Compound	Space group	System	Functional	Remark	Result
formation of HCO* and OH* from HCOOH* on ruthenium (0001) precovered with CH₂CHCH₂ at an areal density of 2.9 × 10¹⁴ cm⁻²	-	slab cell with a surface area of 1.02 nm²	harmonic transition-state theory on optB88-vdW//rev-vdW-DF2	the same calculation in rev-vdW-DF2 missed its lab check on clean surfaces' barriers; an adsorbed state may be short-lived	log10 kb (s⁻¹ per site, unit coverages) at 300 °C 7.3
interstitial Co in amorphous ZrSiO₄	-	mean of per-cell minimum-energy sites	r2SCAN+rVV10 on r2SCAN geometries	not checked against measurements; a learned potential made the glass; charge or spin leaves the guest in some cells	(0/+1) thermodynamic transition level above the valence band edge 3.48 eV; (-1/0) thermodynamic transition level above the valence band edge 3.98 eV
HfO₂ on (001)-oriented Si	-	Hf atom (bonded to 7 O at 2.04 to 2.36 Å; 3.1 Å from the defect's centre; 3.0 Å into the amorphous HfO2 from the interface) at an O vacancy with added 2 H (charge 0; at the interface) in a stack	HSE06 ΔSCF	atoms' shifts narrowly missed their lab check; one small model of the interface; the frozen core made Hf's shifts 21% too large in test molecules	ΔEB(Hf 4f) referenced to the average line position inside the a-HfO₂ layer without the defect -0.11 eV
α-quartz SiO2(10-10) with 7.6 vicinal silanols per nm², after adsorbing 4.6 HF per nm²	-	1.31 nm² slab cell	r2SCAN+rVV10	-	Bader charge before modification (mean), lifted surface O bonded to 1 added H -1.47 e; mean Bader charge after the modification, lifted surface O bonded to 1 H of the added atoms -1.21 e
monoclinic HfO₂	P2₁/c	W–S defect pair (W_Hf–S_O), charge +1, spin 1/2, on the O site with 4 Hf at a mean 2.20 Å, about C1 symmetry, nucleus: W with 6 O at 1.86 to 2.37 Å and 1 S at 2.27 Å, part of the defect and with the most spin	r2SCAN on HSE06 geometries	transition-metal guests' couplings missed their lab check; the orbital term is left out, and may be large; the isotropic part lacks core polarization; in a test radical the isotropic part was over 25% off the all-electron value	dipolar hyperfine constant T(¹⁸³W) (A∥ = A_iso + 2T) 29.9 MHz
gaseous Ru(CO)(PMe3)	-	name: carbonyl(trimethylphosphine)ruthenium	ωB97M-V//ωB97X-D3(BJ)	not checked against measurements; unsure, as CCSD(T) disagrees; a ground state's spin is unsure	first vertical ionization energy 5.93 eV; adiabatic IE 5.69 eV
clean (001)-oriented C54 TiSi₂ surface	-	surface Si atom (bonded to Si and Ti, and to N and Co of the adsorbate; 0.3 Å above the adsorbate-free surface's top heavy atom) beside reacted Co(CO)3(NO) (split into C3CoO3 (on Si and Ti), N (on Si and Ti) and O (on Si and Ti)), θ = 0.64 nm⁻²	RPBE ΔSCF on r2SCAN+rVV10 geometries	its lab check passed, but had no case like this; the thin slab distorts; the surface is metastable, as it has a lower form; other products may be lower	EB(Si 2p3/2) (EF = 0, calibrated to one experimental line) 100.16 eV; Si 2p3/2 binding energy shift relative to the substrate peak 1.08 eV
Ni(CH3N(CH3)CH2C(CH3)O)(dmap) adsorbed on Al/Ni-terminated NiAl(110) precovered with 4.9 Al(CH3) per nm²	-	1.64 nm² cell, dmap: 1-dimethylamino-2-propoxide	r2SCAN+rVV10//rev-vdW-DF2	the same calculation in rev-vdW-DF2 missed its lab check on clean surfaces; close to its periodic image, so may depend on the cell's size	ΔE_form, energy zero set by solid Ni and CH₄, H₂O, NH₃ and H₂ gases 10.14 eV; adsorption energy difference from the bare surface (positive if weaker) 1.78 eV
hydroxylated α-Al2O3(0001), with 15.3 bridging OH per nm²	-	O atom (in a molecule with no bond to the surface; bonded to C; one of 3 alike) of intact adsorbed tricarbonyl(2,3-dimethylbutadiene)ruthenium, coverage 0.73 per nm²	PBEsol ΔSCF on r2SCAN+rVV10 geometries	not checked against measurements	core-level O 1s binding-energy shift (relative to O bonded to C in gaseous Ru(dmbd)(CO)3) -1.22 eV
reaction Ir(CH2CHCHCH2)(Cp)* + O* → Ir(Cp)* + CH2CHCHCH2O* on Ir(211) precovered with 7.7 O per nm²	-	slab cell with a surface area of 1.82 nm²	harmonic transition-state theory on rev-vdW-DF2	this method missed its lab check on clean surfaces' barriers; the barrier may be too high, as the path starts above the reactants' lowest state; the barrier may be too low, as DFT didn't follow the whole path; DFT didn't follow the whole path; may be too fast, as any rise to the separated fragments isn't counted	lg(kf/s⁻¹) at 200 °C, site-normalised, unit coverages -5.7; lg(kf/s⁻¹) at 300 °C, site-normalised, unit coverages -2.2; lg(kf/s⁻¹) at 400 °C, site-normalised, unit coverages 0.2
A-La₂O₃	-	O–Zr defect pair (Oᵢ–Zr_La), charge 0, spin 1/2, about Cs symmetry, nucleus: O with 1 O at 2.12 Å and 5 La at 2.42 to 2.99 Å, with the most spin	r2SCAN on HSE06 geometries	this charge is never the stable one; in a test radical the isotropic part was over 25% off the all-electron value	isotropic ¹⁷O hyperfine constant A_iso -121 MHz; ¹⁷O anisotropic hfi parameter (A∥ − a)/2 -73.9 MHz
non-crystalline In–Ga–Zn oxide with [In]:[Ga]:[Zn] = 1:1:2	-	In atom (bonded to 5 O; 3.83 Å from the defect) at an O vacancy (charge +2; the missing O was bonded to 1 Ga and 3 Zn; nearest metals Zn at 1.7 Å, Zn at 2.4 Å, Ga at 2.4 Å, Zn at 3.0 Å and Ga at 3.3 Å)	r2SCAN	not checked against measurements; a learned potential made the glass; includes a lasting rearrangement of the glass; without the cell's charged background, about 0.2 eV higher per unit of positive charge; with the core hole its sign may differ	In 1s binding energy shift without final-state effects, relative to the In average in the defect-free film 0.46 eV; initial-state chemical shift of the In 1s XPS binding energy from the same atom's defect-free value 0.55 eV
monoclinic ZrO₂	-	vacancy–Nb defect pair (V_O–Nb_Zr), ground-state configuration in each charge state	HSE06	not checked against measurements	relaxation volume in charge state -1 with the Fermi level at the valence band maximum -0.7 Å^3; relaxation volume for q = -1, EF at the CBM -0.2 Å^3
aqueous [AsO3(H3SiO4)]²⁻	-	tetrahedral, singlet, ligand bound by 1 O, protonated at O ×3; ligand, in any protonation state: silicate	B3LYP-D4/C-PCM with 12 explicit outer waters	-	average distance between As and the ligand's coordinating O 1.795 Å; average arsenic–oxo bond length 1.686 Å; number of solute–H···OH₂ hydrogen bonds to the outer waters 2; number of hydrogen bonds accepted from outer-sphere water molecules 10
gaseous FeF2(CO)2	-	name: dicarbonyldifluoroiron	binary-encounter-Bethe (BEB) theory on G0W0 levels//ωB97X-D3(BJ)	not checked against measurements	σ_ion (total, electron impact, 70 eV) 11.0 Å²; σ_ion (total, electron impact, 100 eV) 11.7 Å²; σ_ion (total, electron impact, 200 eV) 10.7 Å²; σ_ion (total, electron impact, 500 eV) 7.09 Å²; σ_ion (total, electron impact, 1000 eV) 4.54 Å²
diffusion of the Si vacancy along the coincidence interface of tetragonal MoSi2(110) with TiN(001)	-	surface cell ratio 6:12, misorientation 1.7°, ε1 = 2.7% and ε2 = -3.8% in TiN	RPBE	the same calculation in r2SCAN missed its lab check; an idealized interface	migration barrier in the easiest direction minus the bulk's, plus the segregation energy -1.20 eV
Pb-alloyed CaTiO₃ perovskite with 1 Pb on the Ca sublattice per 8 formula units	-	stress-free, space group Pm, pseudocubic axes a ≤ b ≤ c	LDA	not checked against measurements; the perovskite cell's tilts and polarity may come from its cation order	mean angle subtended at a shared anion by adjacent octahedral cations 154.8 °; maximum deviation of the cell angles from 90° 0.9 °
TiN(111), with a full layer of NH in the places of the next N	-	surface N atom (bonded to 3 Ti, and to Si of the adsorbate; 0.1 Å above the adsorbate-free surface's top heavy atom) beside the adsorbed product of the step N-H* + SiH(NMe2)3 → N-SiH(NMe2)2* + HNMe2, coverage 1.08 per nm²	PBEsol ΔSCF on r2SCAN+rVV10 geometries	its lab check passed, but had no case like this; an idealized termination; the product may have lower forms	EB(N 1s) (EF = 0, calibrated to one experimental line) 396.61 eV; N 1s binding energy shift relative to the substrate peak -0.82 eV
clean Al(111)	-	band of the umbrella of CH3 bonded to Si (2 modes per cell) at the reacting site after the step SiMe3* → SiMe2* + Me* (earlier: SiMe3(NMe2) dissociates at its bond to NMe2), 1.1 nm² per periodic cell	PBEsol	such values missed their lab check in r2SCAN+rVV10; the product may have lower forms	intensity-weighted band center in the harmonic approximation 1180 cm^-1
a-Ga-Zn-O (cation ratio Ga:Zn = 1:1)	-	O atom (neighbours Ga at 1.87 Å (which has 4 O), Ga at 1.87 Å (4 O), Zn at 2.04 Å (4 O), Zn at 2.41 Å (4 O); 3.22 Å from the defect) at an O vacancy holding one H (charge -1; as H on metal; the missing O was bonded to 1 Ga and 2 Zn; nearest metals Zn at 1.5 Å, Zn at 2.1 Å, Ga at 2.7 Å, Ga at 2.9 Å and Ga at 3.4 Å)	LAK ΔSCF on r2SCAN geometries	not checked against measurements; a learned potential made the glass; metals trap two of the electrons; without the cell's charged background, about 0.2 eV higher per unit of positive charge	O 1s core-level shift (CLS) from the mean O binding energy in the pristine film 0.26 eV
Ge(100)-(2×1) slab fully I-capped at the dimers, one I per dimer atom	-	etch step (*Ge)2(*GeI)GeI + Br(g) → (*Ge)2GeIBr + *GeI• (Br• breaking the Ge-Ge dimer bond), 1.28 nm² slab cell	HSE06-D3(BJ)//r2SCAN+rVV10	not checked against measurements; other bonds change too; without the halogen atom's spin-orbit coupling	energy of reaction at the most stable site found, referenced to the separated reactants -0.85 eV
(001)-oriented polar orthorhombic Hf₀.₅Zr₀.₅O₂ (space group Pca2_1) between short-circuited oxygen-terminated RuO₂(100) electrodes	-	10 cation planes thick, ordered alloy, rutile RuO2 strained to fit the film, abrupt single-domain model, polarization counted from cubic fluorite, at the interface that the polarization points toward	r2SCAN+rVV10	not checked against measurements; the film reconstructed here	areal number density of film O to electrode Ru contacts 7.6 per nm²; shortest distance from a film oxygen atom to an electrode ruthenium atom 1.85 Å; average O–Ru contact length (O in the film, Ru in the electrode) 2.01 Å; areal number density of film Hf to electrode O contacts 5.0 per nm²; shortest distance from a film hafnium atom to an electrode oxygen atom 2.02 Å; average Hf–O contact length (Hf in the film, O in the electrode) 2.09 Å
reaction Ni(EtCp)2* → Ni(EtCp)* + (EtCp)* on Ni/Si-terminated NiSi(111) precovered with 1.3 (EtCp) per nm²	-	slab cell with a surface area of 1.54 nm²	rev-vdW-DF2	this method missed its lab check on clean surfaces' barriers; any barrier to entering the layer is left out; DFT didn't follow the whole path	transition-state level on the energy profile, with the gas-phase reactant as zero -0.69 eV
Ga3AlP4	P-43m	Sn on P's site, an ordered alloy	HSE06	not checked against measurements	(0/+1) thermodynamic transition level above the valence band edge 0.39 eV; (0/+1) thermodynamic transition level below the conduction band edge 1.90 eV; (-1/0) thermodynamic transition level above the valence band edge 0.73 eV; (-1/0) thermodynamic transition level below the conduction band edge 1.55 eV
Er-substituted polar orthorhombic Hf₀.₅Zr₀.₅O₂ with Er on 6.25% of cation sites and 1.56% of the O sites vacant to compensate it	-	(001) film, 0% biaxial strain, Hf₁₅Zr₁₅Er₂O₆₃ SQS cell, homogeneous polarization switching via the tetragonal phase	r2SCAN+rVV10	this method missed its lab check; real films switch at far lower fields	intrinsic coercive field from the maximum slope of the switching path, forward 10.9 MV/cm; Ec (intrinsic, max. path slope, backward) 8.4 MV/cm
gaseous AlFCl2	-	name: dichlorofluoroaluminium	binary-encounter-Bethe (BEB) theory on G0W0 levels//ωB97X-D3(BJ)	not checked against measurements	rate coefficient for ionization by electron impact (Maxwell–Boltzmann distribution, k_BT_e = 2 eV) 1e-16 m³/s; rate coefficient for ionization by electron impact (Maxwell–Boltzmann distribution, k_BT_e = 3 eV) 1.2e-15 m³/s; rate coefficient for ionization by electron impact (Maxwell–Boltzmann distribution, k_BT_e = 5 eV) 1e-14 m³/s; rate coefficient for ionization by electron impact (Maxwell–Boltzmann distribution, k_BT_e = 10 eV) 6.1e-14 m³/s
monoclinic HfO₂(010) sandwiched between TiN(001) electrodes	-	Ti atom (bonded to 5 N at 2.05 to 2.13 Å and 1 O at 2.14 Å; bonded to the added O; 2.1 Å into the electrode from the electrode's outer plane) at interstitial O (2.3 Å into the electrode from the electrode's outer plane) in a stack	r2SCAN ΔSCF	atoms' shifts narrowly missed their lab check; one small model of the interface; the stack has a lower, rebuilt form; includes a wider rearrangement of the stack; atoms move off their sites	XPS binding-energy shift of Ti 2p from the same atom's defect-free value 0.09 eV
sphalerite-type CdTe	-	Pb replacing Cd (Pb_Cd)	r2SCAN+rVV10 with HSE06 band edges	spin-orbit coupling matters here, and is left out; a charge may not be stable	(+1/+2) thermodynamic transition level above the valence band edge 0.02 eV; (+1/+2) thermodynamic transition level below the conduction band edge 1.55 eV
h-BN	P6₃/mmc	O–B defect pair (O_N–B_N), at the measured lattice, charge 0, spin 1/2, about C1 symmetry, nucleus: B with 1 N at 1.42 Å, 1 O at 1.53 Å and 1 B at 1.55 Å, 1.55 Å from the atom with the most spin	r2SCAN on HSE06 geometries	in a test radical the isotropic part was over 25% off the all-electron value	isotropic component of the boron-11 hyperfine interaction -4.32 MHz; dipolar hyperfine coupling T of ¹¹B (A∥ = a_iso + 2T) 9.88 MHz
non-crystalline In–Ga–Zn oxide with [In]:[Ga]:[Zn] = 2:3:1	-	O atom (neighbours Ga at 1.85 Å (which has 4 O), In at 2.09 Å (5 O), In at 2.14 Å (5 O)), quenched structure 7, no defects, broadening of 1 eV, energy axis shifted so the ZnO peak matches experiment	r2SCAN with a full core hole	such values missed their lab check; a learned potential made the glass	oxygen K-edge absorption peak energy (5th of 5 peaks) 545.9 eV
the aqueous cleavage of the Si-N bond of Si(NH2)F2-N(SiH3)2 (a cluster model of silicon nitride) by water (helped by NH3)	-	3 further explicit waters, etchant at 1 mol/L, associative path	ωB97M-V/SMD//B3LYP-D4	this method missed its lab check	relative Gibbs energy of the pre-reactive complex (25 °C, separated reactants as zero) 31.7 kJ/mol; free energy of the Si–O bond-forming transition state TS1 relative to the isolated reactants at 25 °C 34.5 kJ/mol; Gibbs energy change from the separated reactants to the first intermediate (adduct) at 25 °C 30.6 kJ/mol; ΔG(separated reactants → adduct Int2) at 25 °C -17.7 kJ/mol; ΔG(TS3, H transfer) vs. separated reactants at 25 °C -7.6 kJ/mol; Gibbs free energy of the third intermediate (adduct) relative to the separated reactants at 25 °C -18.2 kJ/mol
Si vacancy near the interface of nitrided SiO2 on Si(110)	-	interface 1, 2.7 Å deep in Si, site with Si coordination number 4, μe at the VBM of Si, Si as the atomic reservoir	HSE06	one site in one model; not checked against measurements	ΔEf, charge state -1 4.33 eV